DFT results

Within r²SCAN+rVV10, the band of the twist of CH2 bonded to C and N (mixed with the rock of CH3 bonded to C; the lower in wavenumber of 2 such; one mode per cell) at the reacting site after the step O-H* + Hf(NEtMe)4 → O-Hf(NEtMe)3* + HNEtMe on Si(100)-(2×1) surface made up of H–Si–Si–OH dimers with all OH groups on one side of the row (1.2 nm² surface cell) (remark: the product may have lower forms) is found to have a band position (harmonic approximation) of 1292 cm⁻¹.